| Compound | Symmetry | Case | Method | Result |
|---|---|---|---|---|
| WAs$_2$ | C2/m | uniaxially strained by +3% along [010] | WC | density of states within about 0.2 eV of the Fermi level 0.440 states/eV per atom |
| TiCoPtGa | I-4m2 | at 8 GPa | DFT (PBEsol) | density of states within about 0.2 eV of the Fermi level 0.419 states/eV per atom; mean Fermi velocity 2.254 10⁵ m/s |
| Cu$_2$Zr$_3$ | I4/mmm | - | HSE12s | density of states within about 0.2 eV of the Fermi level 0.700 states/eV per atom |
| CrB-type ZrSi | - | - | HSE06 hybrid DFT | density of states within about 0.2 eV of the Fermi level 0.224 states/eV per atom; mean Fermi velocity 5.968 10⁵ m/s |
| Ga$_3$YCa$_2$ | P4/mmm | - | revTPSS | density of states within about 0.2 eV of the Fermi level 0.437 states/eV per atom |
| VBaO$_2$H | P4/mmm | - | WC | density of states within about 0.2 eV of the Fermi level 0.431 states/eV per atom; spin polarisation near the Fermi level 79.44 %; largest spin moment on one atom 1.518 μB |
| Hf4ZnSnN2 | P-6m2 | - | vdW-DF3-opt2 | density of states within about 0.2 eV of the Fermi level 0.337 states/eV per atom |
| NbTa$_2$C$_2$Si | I4mm | at the lattice parameters of Ta$_2$VC$_2$Si | r²SCAN+SOC | density of states within about 0.2 eV of the Fermi level 0.208 states/eV per atom |
| rock-salt ZrC | - | (110) biaxial strain, ε = -3% | WC | density of states within about 0.2 eV of the Fermi level 0.149 states/eV per atom |
| RhP | Cmcm | - | r2SCAN meta-GGA | density of states within about 0.2 eV of the Fermi level 0.563 states/eV per atom; mean Fermi velocity 3.969 10⁵ m/s; Drude plasma energy (mean over directions) 4.448 eV; resistivity times mean free path, ρλ (mean over directions) 12.78 10⁻¹⁶ Ω m² |
| rock-salt InTe | - | (111) biaxial strain, ε$_∥$ = +2.4%, ε$_⊥$ = 0 | rSCAN | density of states within about 0.2 eV of the Fermi level 0.518 states/eV per atom; mean Fermi velocity 8.837 10⁵ m/s; energy relative to the unstrained cell 10.25 meV/atom; mean in-plane stress, positive in tension 2.140 GPa |
| TaW$_2$Si$_6$ | Fmmm | - | HSE06 hybrid DFT | density of states within about 0.2 eV of the Fermi level 0.216 states/eV per atom |